Relaxed structures from a DFT study of the etch step (*O)SiF3 + HF(g) + iPrOH(g) → *OH + CH3(CH(CH3)(OH))(g) + SiF4(g) (HF breaking the last Si-O back bond, with iPrOH as the proton's relay; once the site has reacted with 1 HF) on α-quartz SiO2(0001) with 9.7 geminal silanols per nm²

They can include metastable forms and reference structures, such as a clean host or a free molecule. Learned potentials proposed many of the starting structures, and made any amorphous part.

A slab (C3F4H36O83Si35), relaxed in r2SCAN+rVV10 with the first 56 atoms held:
161
Lattice="12.8783 0 0 -6.4392 11.153 0 0 0 27.5" pbc="T T F"
O 4.898 0.035 6
H 0.004 0.703 6.009
O 0.299 1.628 6
H 8.283 2.296 6.009
O 8.578 3.221 6
H 3.683 3.89 6.009
O 3.978 4.815 6
H -0.916 5.483 6.009
O -0.621 6.408 6
H 7.363 7.076 6.009
O 7.658 8.001 6
H 2.764 8.669 6.009
O 3.058 9.595 6
H -1.836 10.263 6.009
H 6.634 0.006 6.192
H 2.035 1.599 6.192
H 10.314 3.192 6.192
H 5.714 4.786 6.192
H 1.115 6.379 6.192
H -3.484 7.972 6.192
H 4.794 9.565 6.192
O 7.541 0.274 6.441
O 2.942 1.867 6.441
O -1.658 3.46 6.441
O 6.621 5.053 6.441
O 2.022 6.647 6.441
O -2.578 8.24 6.441
O 5.701 9.833 6.441
Si 4.106 0.968 7.098
Si -0.493 2.562 7.098
Si 7.786 4.155 7.098
Si 3.187 5.748 7.098
Si -1.413 7.341 7.098
Si 6.866 8.935 7.098
Si 2.267 10.528 7.098
O 9.677 0.513 7.697
O 5.077 2.107 7.697
O 0.478 3.7 7.697
O 8.757 5.293 7.697
O 4.157 6.887 7.697
O -0.442 8.48 7.697
O -5.042 10.073 7.697
O -0.869 1.538 8.291
O 7.41 3.131 8.291
O 2.81 4.724 8.291
O -1.789 6.317 8.291
O 6.49 7.911 8.291
O 1.891 9.504 8.291
O -2.709 11.097 8.291
Si 10.744 0.739 8.89
Si 6.144 2.333 8.89
Si 1.545 3.926 8.89
Si -3.054 5.519 8.89
Si 5.225 7.113 8.89
Si 0.625 8.706 8.89
Si -3.974 10.299 8.89
O 6.628 0.918 9.494
O 2.066 2.521 9.495
O 10.289 4.106 9.51
O 5.715 5.707 9.504
O 1.077 7.285 9.497
O -3.483 8.886 9.476
O 4.796 10.472 9.468
O 10.054 1.569 10.092
O 5.469 3.171 10.091
O 0.857 4.758 10.093
O 9.14 6.379 10.092
O 4.491 7.945 10.064
O -0.05 9.545 10.095
O -4.672 11.133 10.075
Si 1.722 1.468 10.674
Si 9.996 3.058 10.708
Si 5.431 4.66 10.702
Si 0.816 6.249 10.71
Si -3.751 7.876 10.708
Si 4.448 9.441 10.663
Si -0.114 11.036 10.696
O 0.238 1.727 11.239
O 4.842 0.096 11.31
O 3.964 4.855 11.348
O 2.988 9.744 11.279
O 8.534 3.259 11.361
O -0.617 6.443 11.428
O 7.712 8.18 11.424
O 6.555 4.886 11.845
O 1.972 6.485 11.818
O -2.589 8.108 11.802
O 5.527 9.609 11.839
O 7.406 0.118 11.881
O 2.786 1.627 11.888
O -1.768 3.268 11.863
Si -0.435 2.576 12.434
Si 4.137 0.976 12.459
Si 7.848 4.179 12.503
Si 3.268 5.788 12.468
Si -1.341 7.397 12.523
Si 6.883 9.047 12.508
Si 2.32 10.612 12.471
O 5.143 2.146 12.934
O 9.77 0.585 13.033
O 0.629 3.663 12.97
O 8.935 5.238 13.034
O 4.342 6.862 12.987
O -0.27 8.488 13.043
O -5.119 10.323 13
H -5.658 10.957 13.494
O -0.761 1.581 13.666
O 1.966 9.666 13.73
O 3.883 0.07 13.78
O 7.367 3.294 13.776
O 2.812 4.918 13.757
O -1.85 6.591 13.82
O 6.498 8.135 13.783
Si 6.064 2.461 14.222
Si 1.538 4.061 14.246
Si 10.825 0.788 14.26
Si -2.987 5.548 14.319
Si 5.273 7.21 14.272
Si 0.731 8.777 14.28
O -2.049 4.316 14.824
O 4.993 10.602 14.881
H 6.266 0.238 14.994
O 6.644 1.143 14.974
O 2.274 2.805 14.988
O 6.025 5.951 14.952
O 1.471 7.506 14.954
H 10.465 3.456 15.129
F -3.346 9.087 15.074
H 4.569 9.743 15.081
Si -3.22 10.64 15.097
H -0.352 4.763 15.184
H 5.589 5.102 15.156
H 1.028 6.66 15.169
H 4.237 3.208 15.277
O 5.194 3.38 15.262
O 0.614 4.94 15.258
H 3.374 7.829 15.285
O 4.325 8.042 15.315
O -0.149 9.642 15.349
F 1.808 0.124 15.435
O 10.193 1.798 15.372
H 1.749 2.105 15.388
H 8.03 6.215 15.353
O 8.973 6.081 15.531
H 9.566 1.477 16.053
H 7.586 1.223 16.34
H 0.207 9.655 16.263
F -2.349 11.071 16.335
H 7.66 3.725 16.743
O 8.22 1.102 17.094
H 9.302 3.547 17.383
H 1.472 10.852 17.485
C 8.243 3.47 17.632
F 1.172 9.928 17.631
H 5.787 2.209 17.661
C 7.886 2.086 18.13
H 8.02 4.217 18.394
C 6.426 1.942 18.507
H 6.195 0.921 18.813
H 8.526 1.806 18.97
H 6.188 2.614 19.333

A slab (F3H27O82Si35), relaxed in r2SCAN+rVV10 with the first 56 atoms held:
147
Lattice="12.8783 0 0 -6.4392 11.153 0 0 0 27.5" pbc="T T F"
O 4.898 0.035 6
H 0.004 0.703 6.009
O 0.299 1.628 6
H 8.283 2.296 6.009
O 8.578 3.221 6
H 3.683 3.89 6.009
O 3.978 4.815 6
H -0.916 5.483 6.009
O -0.621 6.408 6
H 7.363 7.076 6.009
O 7.658 8.001 6
H 2.764 8.669 6.009
O 3.058 9.595 6
H -1.836 10.263 6.009
H 6.634 0.006 6.192
H 2.035 1.599 6.192
H 10.314 3.192 6.192
H 5.714 4.786 6.192
H 1.115 6.379 6.192
H -3.484 7.972 6.192
H 4.794 9.565 6.192
O 7.541 0.274 6.441
O 2.942 1.867 6.441
O -1.658 3.46 6.441
O 6.621 5.053 6.441
O 2.022 6.647 6.441
O -2.578 8.24 6.441
O 5.701 9.833 6.441
Si 4.106 0.968 7.098
Si -0.493 2.562 7.098
Si 7.786 4.155 7.098
Si 3.187 5.748 7.098
Si -1.413 7.341 7.098
Si 6.866 8.935 7.098
Si 2.267 10.528 7.098
O 9.677 0.513 7.697
O 5.077 2.107 7.697
O 0.478 3.7 7.697
O 8.757 5.293 7.697
O 4.157 6.887 7.697
O -0.442 8.48 7.697
O -5.042 10.073 7.697
O -0.869 1.538 8.291
O 7.41 3.131 8.291
O 2.81 4.724 8.291
O -1.789 6.317 8.291
O 6.49 7.911 8.291
O 1.891 9.504 8.291
O -2.709 11.097 8.291
Si 10.744 0.739 8.89
Si 6.144 2.333 8.89
Si 1.545 3.926 8.89
Si -3.054 5.519 8.89
Si 5.225 7.113 8.89
Si 0.625 8.706 8.89
Si -3.974 10.299 8.89
O 6.628 0.913 9.479
O 2.043 2.522 9.514
O 10.297 4.105 9.496
O 5.708 5.697 9.483
O 1.086 7.291 9.507
O -3.48 8.887 9.479
O 4.79 10.471 9.473
O 10.05 1.572 10.085
O 5.476 3.166 10.099
O 0.855 4.765 10.089
O 9.144 6.381 10.094
O 4.499 7.933 10.07
O -0.066 9.541 10.088
O -4.652 11.137 10.088
Si 1.739 1.468 10.706
Si 10.004 3.063 10.696
Si 5.436 4.663 10.694
Si 0.822 6.251 10.715
Si -3.745 7.878 10.714
Si 4.446 9.429 10.661
Si -0.119 11.035 10.682
O 4.851 0.111 11.314
O 0.262 1.688 11.316
O 8.546 3.282 11.349
O 2.968 9.687 11.257
O 3.974 4.856 11.353
O -0.609 6.452 11.436
O 7.719 8.194 11.428
O -1.748 3.276 11.835
O 6.569 4.918 11.819
O 1.974 6.473 11.831
O -2.584 8.104 11.814
O 5.52 9.601 11.841
O 7.412 0.106 11.854
O 2.835 1.664 11.89
Si 2.317 10.587 12.431
Si 4.177 1.001 12.476
Si -0.441 2.584 12.462
Si 7.867 4.227 12.477
Si 3.273 5.778 12.477
Si -1.333 7.399 12.535
Si 6.877 9.046 12.514
O 9.805 0.55 12.928
O 5.219 2.121 12.99
O 0.63 3.677 12.973
O 8.957 5.297 12.986
O 4.332 6.861 13.007
O -5.139 10.324 13.031
O -0.264 8.488 13.072
H -5.681 10.903 13.587
O -0.831 1.669 13.739
O 1.969 9.679 13.724
O 3.872 0.079 13.773
O 7.41 3.371 13.769
O 2.823 4.901 13.765
O -1.826 6.591 13.84
O 6.496 8.128 13.785
Si 10.754 0.808 14.224
Si 6.177 2.456 14.26
Si 1.542 4.053 14.25
Si -2.996 5.563 14.303
Si 5.274 7.206 14.287
Si 0.756 8.784 14.292
O -2.092 4.299 14.803
O 6.948 1.203 14.931
O 4.992 10.656 14.859
O 2.249 2.786 14.997
O 6.029 5.946 14.96
O 1.453 7.505 14.988
H 10.369 3.474 15.121
H 1.029 6.63 15.129
F -3.276 9.072 15.055
H 4.572 9.812 15.109
Si -3.197 10.631 15.089
H 6.55 0.363 15.223
H -0.344 4.77 15.187
H 5.614 5.095 15.191
H 8.934 1.591 15.259
O 9.896 1.732 15.268
H 4.317 3.15 15.306
O 5.272 3.317 15.319
O 0.619 4.952 15.253
H 8.008 6.189 15.349
H 3.392 7.829 15.313
O 4.339 8.05 15.333
H 1.706 2.117 15.426
O -0.017 9.719 15.397
F 1.833 0.079 15.481
O 8.962 6.112 15.502
H -0.411 9.311 16.17
F -2.29 11.026 16.317
